Relaxed structures from a DFT study of Co substituting for Ru at the coincidence interface of RuAl(110) with Si-terminated 3C-SiC(111)

They can include metastable forms and reference structures, such as a clean host or a free molecule. Learned potentials proposed many of the starting structures, and made any amorphous part.

A periodic cell (Al78C80CoRu77Si80, net moment 0.6 μB), relaxed in r2SCAN with the first 66 atoms held:
316
Lattice="-8.9482 8.4365 0 -5.9655 -12.6547 0 -0.5415 -0.1772 22.9711" pbc="T T T"
Si -8.289 -10.577 20.204
Si -5.266 -9.76 20.234
Si -10.53 -8.459 20.198
Si -4.512 -6.818 20.2
Si -12.781 -6.377 20.186
Si -9.772 -5.571 20.23
Si -6.78 -4.674 20.187
Si -14.988 -4.277 20.176
Si -3.815 -3.89 20.176
Si -11.979 -3.455 20.225
Si -9.026 -2.583 20.207
Si -6.049 -1.75 20.206
Si -3.044 -0.958 20.249
Si -11.249 -0.465 20.199
Si -8.294 0.38 20.213
Si -5.274 1.254 20.211
Si -10.504 2.497 20.154
Si -7.533 3.328 20.23
Si -9.776 5.386 20.202
Si -7.515 -7.658 20.253
C -7.003 -9.369 20.807
C -9.242 -7.257 20.842
C -3.278 -5.556 20.793
C -11.516 -5.171 20.834
C -8.513 -4.281 20.769
C -5.529 -3.414 20.829
C -2.553 -2.675 20.818
C -10.742 -2.168 20.755
C -12.961 -0.067 20.777
C -10.011 0.809 20.804
C -7.011 1.589 20.839
C -9.258 3.713 20.79
C -6.299 4.602 20.774
C -8.579 6.693 20.828
C -6.235 -6.356 20.936
C -13.73 -3.068 20.883
C -7.768 -1.312 20.882
C -4.812 -0.457 20.858
C -1.851 0.372 20.894
C -4.04 2.533 20.858
Ru -6.372 -0.106 22.499
Ru -6.388 -4.475 22.636
Ru -15.377 -4.432 22.608
Ru -3.488 -0.151 22.619
Ru -9.481 -8.559 22.699
Ru -6.478 -8.618 22.744
Ru -3.326 -4.41 22.695
Ru -9.369 -4.341 22.678
Ru -9.439 -0.077 22.74
Al -11.008 1.851 22.734
Al -10.937 -6.439 22.801
Ru -12.351 -4.352 22.76
Al -4.968 -2.362 22.795
Al -2.024 -2.256 22.817
Al -10.909 -2.214 22.808
Al -7.884 -2.237 22.832
Al -7.847 1.945 22.787
Ru -6.439 4.141 22.818
Al -7.944 6.161 22.79
Al -7.885 -10.7 22.891
Al -7.975 -6.51 22.857
Al -4.991 -6.472 22.894
Al -13.923 -2.303 22.874
Ru -12.575 -0.149 22.872
Al -4.851 2.02 22.853
Ru -9.382 3.953 22.886
Al -7.368 -4.181 1.832
Al -4.387 -4.2 1.838
Ru -5.878 -2.082 1.836
Ru -8.897 2.185 1.823
Ru -8.883 6.325 1.837
Ru -5.904 -10.542 1.913
Al -10.318 -8.408 1.909
Al -7.414 -8.406 1.866
Ru -11.858 -6.3 1.899
Ru -8.896 -6.267 1.889
Ru -5.916 -6.3 1.932
Al -13.358 -4.199 1.901
Al -10.401 -4.167 1.912
Ru -11.872 -2.055 1.89
Ru -8.868 -2.083 1.86
Ru -2.931 -2.06 1.864
Al -10.329 0.023 1.907
Al -7.374 0.031 1.861
Al -4.418 0.023 1.853
Al -1.396 0.004 1.89
Ru -11.864 2.108 1.905
Ru -5.876 2.132 1.857
Ru -2.893 2.102 1.907
Al -4.477 -8.416 1.989
Al -10.451 4.259 1.955
Al -7.348 4.252 1.992
Al -7.372 -10.535 4.042
Ru -8.86 -8.416 3.998
Ru -5.924 -8.417 4.03
Al -10.368 -6.298 4.011
Al -7.397 -6.291 4.017
Al -4.405 -6.305 4.041
Ru -14.842 -4.204 3.998
Ru -11.876 -4.192 3.999
Ru -8.873 -4.179 3.97
Ru -5.884 -4.182 3.962
Ru -2.94 -4.191 4.007
Al -13.357 -2.078 4.037
Al -10.378 -2.072 3.996
Al -7.38 -2.072 3.983
Al -4.393 -2.074 4.002
Al -1.423 -2.087 4.002
Ru -11.86 0.037 4.021
Ru -8.874 0.043 3.979
Ru -5.894 0.028 3.961
Ru -2.905 0.02 3.99
Al -10.366 2.142 4.015
Al -7.406 2.142 3.985
Al -4.398 2.129 4.012
Ru -8.897 4.245 4.005
Ru -5.874 4.241 4.003
Al -7.402 6.344 3.999
Al -10.349 -8.412 6.093
Al -7.394 -8.42 6.134
Al -4.41 -8.4 6.123
Ru -11.875 -6.294 6.105
Ru -8.865 -6.311 6.116
Ru -5.905 -6.305 6.148
Al -13.368 -4.183 6.109
Al -10.366 -4.187 6.056
Al -7.386 -4.184 6.051
Al -4.401 -4.193 6.112
Ru -11.859 -2.066 6.149
Ru -8.893 -2.071 6.091
Ru -5.882 -2.087 6.098
Al -10.371 0.043 6.108
Al -7.386 0.034 6.077
Al -4.394 0.023 6.069
Al -1.414 0.025 6.114
Ru -5.909 2.14 6.093
Ru -2.903 2.134 6.137
Ru -8.889 2.154 6.146
Al -10.379 4.249 6.12
Al -7.395 4.247 6.074
Ru -8.884 6.35 6.149
Ru -5.887 -10.516 6.17
Ru -2.893 -2.085 6.154
Ru -11.857 2.155 6.155
Ru -8.887 -4.2 8.137
Al -7.403 -2.078 8.123
Al -4.423 2.149 8.12
Al -7.401 -10.519 8.231
Co -8.871 -8.418 8.152
Al -10.341 -6.32 8.151
Ru -14.848 -4.217 8.247
Ru -11.837 -4.189 8.172
Ru -5.93 -4.235 8.187
Al -4.388 -2.123 8.235
Al -10.377 -2.04 8.241
Ru -5.859 0.01 8.154
Ru -2.924 -0.014 8.239
Ru -8.874 0.061 8.201
Al -7.361 2.143 8.242
Ru -8.854 4.273 8.239
Ru -5.898 4.269 8.155
Ru -5.921 -8.373 8.257
Al -7.428 -6.334 8.266
Al -4.418 -6.289 8.295
Ru -2.897 -4.183 8.275
Al -13.318 -2.061 8.284
Al -1.412 -2.086 8.341
Ru -11.875 0.098 8.251
Al -10.354 2.16 8.322
Al -7.388 6.382 8.288
Al -10.356 -8.424 10.074
Al -7.467 -8.482 10.163
Al -7.501 -4.207 10.174
Al -4.515 -4.198 10.156
Al -13.241 -4.112 10.19
Al -10.303 -4.08 10.192
Ru -5.98 -2.101 10.25
Al -10.385 0.084 10.236
Al -7.276 0.063 10.187
Al -10.249 4.216 10.227
Al -7.337 4.271 10.204
Al -4.425 -8.43 10.282
Ru -11.791 -6.308 10.35
Ru -8.814 -2.047 10.298
Al -4.436 -0.106 10.279
Al -1.48 0.046 10.256
Ru -5.727 2.113 10.33
Ru -2.964 2.12 10.305
Ru -5.889 -10.527 10.357
Ru -9.032 -6.315 10.354
Ru -11.803 -2.048 10.456
Ru -8.767 2.089 10.533
Ru -11.964 2.225 10.645
Ru -6.076 -6.297 10.809
Ru -8.81 6.546 10.783
Ru -2.891 -2.297 10.852
Si -10.403 2.401 12.529
Si -8.308 -10.541 12.59
Si -5.364 -9.774 12.581
Si -7.594 -7.586 12.643
Si -4.511 -6.832 12.604
Si -12.74 -6.391 12.552
Si -9.753 -5.52 12.57
Si -15.012 -4.203 12.624
Si -3.856 -3.786 12.648
Si -12.001 -3.302 12.614
Si -9.046 -2.544 12.623
Si -6.075 -1.66 12.572
Si -11.321 -0.589 12.635
Si -5.362 1.324 12.62
Si -7.619 3.241 12.611
Si -10.579 -8.506 12.656
Si -6.789 -4.634 12.672
Si -3.126 -0.78 12.703
Si -8.339 0.476 12.653
Si -9.814 5.429 12.665
C -3.283 -5.513 13.131
C -6.289 -6.358 13.197
C -11.514 -5.069 13.189
C -2.592 -2.524 13.213
C -6.354 4.569 13.248
C -8.529 6.712 13.173
C -7.075 -9.282 13.276
C -9.322 -7.219 13.28
C -8.528 -4.249 13.278
C -5.559 -3.375 13.285
C -13.756 -2.994 13.303
C -7.798 -1.255 13.267
C -4.848 -0.391 13.286
C -13.044 -0.08 13.272
C -1.827 0.42 13.284
C -10.082 0.738 13.307
C -4.07 2.505 13.339
C -9.324 3.756 13.297
C -10.735 -2.177 13.404
C -7.067 1.645 13.384
Si -3.302 -5.543 15.103
Si -11.521 -5.097 15.119
Si -6.322 4.587 15.148
Si -8.542 6.701 15.133
Si -7.063 -9.302 15.165
Si -9.297 -7.215 15.174
Si -6.291 -6.374 15.15
Si -8.538 -4.252 15.164
Si -5.563 -3.397 15.164
Si -13.764 -2.991 15.173
Si -2.6 -2.552 15.16
Si -10.764 -2.16 15.229
Si -7.8 -1.282 15.165
Si -4.832 -0.421 15.173
Si -13.026 -0.062 15.158
Si -1.832 0.405 15.174
Si -10.047 0.773 15.176
Si -7.056 1.653 15.218
Si -4.066 2.504 15.203
Si -9.305 3.749 15.166
C -5.04 -5.111 15.732
C -11.046 4.182 15.748
C -6.551 -10.998 15.795
C -8.781 -8.891 15.826
C -5.802 -8.058 15.79
C -11.038 -6.79 15.766
C -8.026 -5.955 15.773
C -13.267 -4.698 15.759
C -10.27 -3.865 15.816
C -7.289 -2.987 15.79
C -4.317 -2.13 15.781
C -12.515 -1.742 15.812
C -1.331 -1.31 15.759
C -9.52 -0.893 15.83
C -6.55 -0.038 15.832
C -3.56 0.804 15.819
C -11.783 1.215 15.766
C -8.807 2.06 15.801
C -5.805 2.918 15.819
C -8.054 5.014 15.771
Si -5.044 -5.119 17.65
Si -6.547 -11 17.683
Si -8.779 -8.888 17.709
Si -5.793 -8.067 17.696
Si -11.031 -6.795 17.67
Si -8.026 -5.96 17.684
Si -13.26 -4.693 17.664
Si -10.271 -3.857 17.703
Si -7.288 -2.993 17.68
Si -4.312 -2.15 17.683
Si -12.506 -1.739 17.695
Si -1.331 -1.322 17.678
Si -9.521 -0.888 17.696
Si -6.545 -0.035 17.708
Si -3.56 0.803 17.704
Si -11.77 1.209 17.664
Si -8.786 2.056 17.683
Si -5.798 2.922 17.693
Si -11.035 4.168 17.658
Si -8.045 5.003 17.675
C -8.277 -10.594 18.322
C -5.287 -9.769 18.32
C -10.516 -8.473 18.302
C -7.511 -7.634 18.339
C -4.55 -6.798 18.3
C -12.775 -6.38 18.291
C -9.768 -5.553 18.318
C -6.771 -4.697 18.285
C -15.005 -4.266 18.289
C -3.816 -3.848 18.275
C -12.016 -3.444 18.312
C -9.009 -2.584 18.314
C -6.038 -1.733 18.32
C -3.064 -0.899 18.334
C -11.256 -0.472 18.291
C -8.277 0.369 18.323
C -5.286 1.231 18.326
C -10.526 2.475 18.271
C -7.534 3.309 18.312
C -9.78 5.421 18.288

A periodic cell (Al78C80CoRu77Si80, net moment 1 μB), relaxed in r2SCAN with the first 66 atoms held:
316
Lattice="-8.9482 8.4365 0 -5.9655 -12.6547 0 -0.5415 -0.1772 22.9711" pbc="T T T"
Si -8.289 -10.577 20.204
Si -5.266 -9.76 20.234
Si -10.53 -8.459 20.198
Si -4.512 -6.818 20.2
Si -12.781 -6.377 20.186
Si -9.772 -5.571 20.23
Si -6.78 -4.674 20.187
Si -14.988 -4.277 20.176
Si -3.815 -3.89 20.176
Si -11.979 -3.455 20.225
Si -9.026 -2.583 20.207
Si -6.049 -1.75 20.206
Si -3.044 -0.958 20.249
Si -11.249 -0.465 20.199
Si -8.294 0.38 20.213
Si -5.274 1.254 20.211
Si -10.504 2.497 20.154
Si -7.533 3.328 20.23
Si -9.776 5.386 20.202
Si -7.515 -7.658 20.253
C -7.003 -9.369 20.807
C -9.242 -7.257 20.842
C -3.278 -5.556 20.793
C -11.516 -5.171 20.834
C -8.513 -4.281 20.769
C -5.529 -3.414 20.829
C -2.553 -2.675 20.818
C -10.742 -2.168 20.755
C -12.961 -0.067 20.777
C -10.011 0.809 20.804
C -7.011 1.589 20.839
C -9.258 3.713 20.79
C -6.299 4.602 20.774
C -8.579 6.693 20.828
C -6.235 -6.356 20.936
C -13.73 -3.068 20.883
C -7.768 -1.312 20.882
C -4.812 -0.457 20.858
C -1.851 0.372 20.894
C -4.04 2.533 20.858
Ru -6.372 -0.106 22.499
Ru -6.388 -4.475 22.636
Ru -15.377 -4.432 22.608
Ru -3.488 -0.151 22.619
Ru -9.481 -8.559 22.699
Ru -6.478 -8.618 22.744
Ru -3.326 -4.41 22.695
Ru -9.369 -4.341 22.678
Ru -9.439 -0.077 22.74
Al -11.008 1.851 22.734
Al -10.937 -6.439 22.801
Ru -12.351 -4.352 22.76
Al -4.968 -2.362 22.795
Al -2.024 -2.256 22.817
Al -10.909 -2.214 22.808
Al -7.884 -2.237 22.832
Al -7.847 1.945 22.787
Ru -6.439 4.141 22.818
Al -7.944 6.161 22.79
Al -7.885 -10.7 22.891
Al -7.975 -6.51 22.857
Al -4.991 -6.472 22.894
Al -13.923 -2.303 22.874
Ru -12.575 -0.149 22.872
Al -4.851 2.02 22.853
Ru -9.382 3.953 22.886
Al -7.37 -4.183 1.832
Al -4.389 -4.203 1.838
Ru -5.88 -2.084 1.837
Ru -8.9 2.183 1.821
Ru -8.884 6.323 1.838
Ru -5.903 -10.545 1.912
Al -10.321 -8.41 1.907
Al -7.414 -8.408 1.864
Ru -11.859 -6.302 1.897
Ru -8.898 -6.269 1.892
Ru -5.918 -6.301 1.932
Al -13.358 -4.201 1.903
Al -10.405 -4.168 1.914
Ru -11.872 -2.057 1.888
Ru -8.869 -2.084 1.86
Ru -2.933 -2.062 1.864
Al -10.332 0.022 1.907
Al -7.374 0.029 1.861
Al -4.421 0.021 1.851
Al -1.395 0.002 1.891
Ru -11.866 2.105 1.906
Ru -5.878 2.129 1.855
Ru -2.894 2.098 1.907
Al -4.476 -8.418 1.987
Al -7.35 4.25 1.99
Al -10.453 4.256 1.955
Al -7.368 -10.539 4.036
Ru -8.864 -8.421 3.99
Ru -5.924 -8.42 4.024
Al -10.375 -6.301 4.015
Al -7.4 -6.297 4.017
Al -4.407 -6.31 4.04
Ru -14.842 -4.209 4.002
Ru -11.88 -4.194 4.007
Ru -8.878 -4.184 3.973
Ru -5.89 -4.187 3.964
Ru -2.945 -4.194 4.007
Al -13.359 -2.081 4.038
Al -10.381 -2.075 3.995
Al -7.385 -2.076 3.985
Al -4.396 -2.079 4.004
Al -1.426 -2.091 4.003
Ru -11.862 0.034 4.02
Ru -8.875 0.04 3.977
Ru -5.895 0.022 3.961
Ru -2.908 0.015 3.99
Al -10.37 2.138 4.015
Al -7.41 2.138 3.979
Al -4.405 2.127 4.005
Ru -8.9 4.241 4.002
Ru -5.88 4.238 3.999
Al -7.402 6.341 4
Al -10.369 -8.416 6.078
Al -7.381 -8.426 6.114
Al -4.411 -8.41 6.118
Ru -11.885 -6.281 6.123
Ru -8.872 -6.302 6.108
Ru -5.904 -6.309 6.147
Al -13.357 -4.187 6.126
Al -10.386 -4.192 6.069
Al -7.392 -4.189 6.058
Al -4.407 -4.198 6.115
Ru -8.903 -2.08 6.092
Ru -5.888 -2.095 6.098
Al -10.375 0.035 6.104
Al -7.394 0.021 6.075
Al -4.399 0.011 6.074
Al -1.417 0.013 6.118
Ru -8.891 2.148 6.145
Ru -5.922 2.128 6.084
Ru -2.904 2.108 6.11
Al -10.383 4.243 6.117
Al -7.4 4.244 6.068
Ru -8.884 6.346 6.147
Ru -5.887 -10.53 6.171
Ru -11.864 -2.084 6.155
Ru -2.897 -2.093 6.155
Ru -11.861 2.148 6.156
Ru -8.923 -4.199 8.135
Al -7.41 -2.089 8.124
Al -4.439 2.126 8.104
Al -7.396 -10.547 8.249
Ru -8.878 -8.432 8.17
Al -10.366 -6.302 8.153
Ru -14.831 -4.224 8.243
Co -11.838 -4.185 8.165
Ru -5.938 -4.243 8.196
Al -10.394 -2.059 8.228
Al -4.396 -2.131 8.236
Ru -5.87 -0.001 8.155
Ru -2.927 -0.025 8.248
Ru -11.874 0.082 8.248
Ru -8.879 0.051 8.199
Al -7.368 2.135 8.242
Ru -8.863 4.269 8.232
Ru -5.93 4.267 8.155
Ru -5.896 -8.385 8.255
Al -7.421 -6.327 8.275
Al -4.418 -6.295 8.295
Ru -2.902 -4.189 8.274
Al -13.311 -2.082 8.274
Al -1.414 -2.089 8.342
Al -10.358 2.153 8.32
Al -7.385 6.392 8.275
Al -10.413 -8.397 10.105
Al -13.223 -4.125 10.15
Al -7.433 -8.511 10.198
Al -7.525 -4.209 10.176
Al -4.513 -4.204 10.158
Al -10.324 -4.093 10.177
Al -7.286 0.048 10.189
Al -10.389 0.079 10.234
Al -10.254 4.214 10.225
Al -7.352 4.273 10.203
Al -4.424 -8.437 10.283
Ru -11.821 -6.266 10.326
Ru -8.84 -2.054 10.282
Ru -5.991 -2.117 10.256
Al -4.449 -0.138 10.279
Al -1.481 0.053 10.257
Ru -5.719 2.096 10.327
Ru -3.014 2.103 10.343
Ru -5.865 -10.549 10.36
Ru -9.044 -6.298 10.369
Ru -11.806 -2.072 10.439
Ru -8.768 2.085 10.532
Ru -11.961 2.214 10.642
Ru -6.078 -6.291 10.817
Ru -2.894 -2.296 10.848
Ru -8.814 6.542 10.77
Si -12.734 -6.386 12.548
Si -10.4 2.406 12.529
Si -8.296 -10.54 12.601
Si -5.366 -9.77 12.582
Si -4.507 -6.828 12.603
Si -9.75 -5.51 12.573
Si -15.008 -4.198 12.619
Si -3.852 -3.781 12.648
Si -11.999 -3.299 12.612
Si -9.04 -2.538 12.616
Si -6.072 -1.656 12.575
Si -11.315 -0.581 12.637
Si -5.354 1.325 12.623
Si -7.614 3.245 12.61
Si -10.567 -8.505 12.668
Si -7.59 -7.58 12.65
Si -6.787 -4.628 12.672
Si -3.122 -0.777 12.702
Si -8.334 0.481 12.654
Si -9.808 5.434 12.661
C -3.279 -5.509 13.131
C -6.284 -6.352 13.199
C -11.511 -5.063 13.191
C -2.586 -2.521 13.212
C -6.347 4.573 13.244
C -8.522 6.717 13.169
C -7.072 -9.276 13.284
C -9.318 -7.211 13.283
C -8.524 -4.24 13.28
C -5.555 -3.37 13.287
C -13.752 -2.99 13.301
C -7.795 -1.25 13.268
C -4.843 -0.389 13.289
C -13.041 -0.077 13.269
C -1.821 0.421 13.287
C -10.077 0.743 13.308
C -4.062 2.506 13.345
C -9.319 3.76 13.295
C -10.733 -2.172 13.399
C -7.061 1.65 13.383
Si -3.299 -5.54 15.103
Si -11.519 -5.093 15.12
Si -6.318 4.59 15.146
Si -8.539 6.704 15.13
Si -7.061 -9.298 15.171
Si -9.294 -7.21 15.177
Si -6.287 -6.37 15.151
Si -8.534 -4.247 15.165
Si -5.56 -3.393 15.166
Si -13.761 -2.988 15.172
Si -2.597 -2.55 15.159
Si -10.761 -2.157 15.226
Si -7.797 -1.278 15.165
Si -4.828 -0.419 15.175
Si -13.023 -0.059 15.157
Si -1.828 0.406 15.176
Si -10.044 0.776 15.177
Si -7.052 1.656 15.218
Si -4.061 2.505 15.209
Si -9.302 3.752 15.165
C -5.037 -5.107 15.734
C -11.043 4.184 15.748
C -6.548 -10.995 15.796
C -8.778 -8.887 15.829
C -5.799 -8.054 15.791
C -11.036 -6.787 15.766
C -8.023 -5.951 15.773
C -13.264 -4.695 15.759
C -10.268 -3.861 15.815
C -7.285 -2.983 15.791
C -4.313 -2.128 15.782
C -12.512 -1.739 15.811
C -1.328 -1.309 15.759
C -9.518 -0.89 15.829
C -6.547 -0.035 15.832
C -3.556 0.805 15.822
C -11.78 1.218 15.766
C -8.804 2.063 15.8
C -5.801 2.921 15.819
C -8.051 5.016 15.769
Si -6.545 -10.998 17.684
Si -8.777 -8.886 17.711
Si -5.791 -8.065 17.696
Si -11.03 -6.793 17.67
Si -8.024 -5.958 17.685
Si -5.042 -5.117 17.651
Si -13.259 -4.691 17.664
Si -10.269 -3.855 17.703
Si -7.286 -2.991 17.68
Si -4.31 -2.149 17.683
Si -12.504 -1.737 17.694
Si -1.329 -1.321 17.678
Si -9.52 -0.886 17.696
Si -6.544 -0.033 17.708
Si -3.558 0.804 17.706
Si -11.769 1.21 17.664
Si -8.784 2.058 17.682
Si -5.796 2.924 17.694
Si -11.033 4.17 17.658
Si -8.043 5.005 17.674
C -8.275 -10.593 18.323
C -5.285 -9.767 18.32
C -10.515 -8.471 18.302
C -7.509 -7.632 18.34
C -4.549 -6.797 18.3
C -12.774 -6.378 18.29
C -9.767 -5.551 18.318
C -6.77 -4.695 18.286
C -15.004 -4.265 18.289
C -3.814 -3.847 18.275
C -12.015 -3.443 18.311
C -9.007 -2.582 18.314
C -6.037 -1.731 18.32
C -3.062 -0.899 18.335
C -11.254 -0.471 18.291
C -8.276 0.371 18.323
C -5.285 1.232 18.326
C -10.524 2.476 18.271
C -7.532 3.311 18.311
C -9.778 5.422 18.287
